Compound & Space group & Case & Theory & Remark & Result \\
\hline
RhCl(CO)2(ads) → Rh(CO)2(ads) + Cl(ads) on Rh(211) at a CO precoverage of 7.5 nm⁻² & - & 1.07 nm² cell & harmonic transition-state theory on r2SCAN+rVV10//rev-vdW-DF2 & the same calculation in rev-vdW-DF2 missed its lab check on clean surfaces' barriers; any barrier to entering the layer is left out; the slab's lower magnetic state isn't used; may be too fast, as any rise to the separated fragments isn't counted & common logarithm of the reaction probability per surface collision from the gas phase at 300 °C, layer blocking not included 0.0 \\
ordered Ga0.875Al0.125As & F-43m, No. 216 & Hf(Al), an ordered alloy, with the pure elements as reservoirs & rev-vdW-DF2 with HSE06 band edges & not checked against measurements & defect formation energy with E_F halfway between the VBM and CBM 1.17 eV; lowest-formation-energy charge state at midgap 1 e \\
α-In2Se3-like In2S3 homobilayer in AbBcA BaCcB registry (bottom layer tetrahedral side down, top layer tetrahedral side up) & - & under a vertical pressure of 8 GPa, sites lettered from the bottom, anions in capitals & HSE06 on r2SCAN+rVV10 geometries & not checked against measurements; a layer's own planes slip at some shifts, so it may keep its form only by symmetry & ΔV (electrostatic potential averaged over atomic sites, top layer − bottom layer) -12.6 mV \\
ordered Hf0.5Zr0.5O2 & Pc, No. 7 & Mg(Hf)-Vac(O) complex, polar orthorhombic phase, Hf and Zr in alternate (001) planes, charge -1, spin 1/2, on the O site with 2 Hf and 1 Zr at a mean 2.11 Å, about C1 symmetry, nucleus: Zr with 6 O at 2.02 to 2.23 Å, with the most spin & PBEsol on HSE06 geometries & - & C_Q(⁹¹Zr) -59.4 MHz; site spin magnetisation (Voronoi-cell integration) 0.270 electrons \\